First-principles data

[RPBE] tetragonal CaO4SrTi (I4mm), -3% biaxial strain in the (001) plane (remark: doubtful): CBM effective mass = 0.57 m₀
[DFT-PBEsol] cubic tellurium (Pm-3m), at 2 GPa: density of electronic states g(E) within roughly 0.2 eV on either side of the Fermi level = 0.529 states/eV per atom, ⟨vF⟩ = 16.41 10⁵ m/s